Simulation summary

Compound, Symmetry, Case, Method, Largest lasting moment of a d shell in the paramagnet [μB], Largest instantaneous moment of a d shell [μB], Mass enhancement of the quasiparticles
V4SnC2Se(11-20) surface, No. 187, 4.6-Å-thick slab, PBEsol+DMFT, 0.303, 1.813, 1.256